the gas-phase dissociative ionization e⁻ + SiCpMe2 → SiMe2⁺ + Cp + 2 e⁻ was studied in r2SCAN-D4//ωB97X-D3(BJ) (remark: not checked against measurements), where its reaction threshold energy from thermochemistry at 0 K equals 9.65 eV.